DFT results

crystal  space group  method  bulk modulus [GPa]
Ti2MoTc2Co  P-3m1  r²SCAN  220
Pt5Cu  I4/mmm  GGA-PBEsol  270
Ni5Si  Cmmm  r²SCAN  228
Zr3Ta8C7  C2/m  r²SCAN  233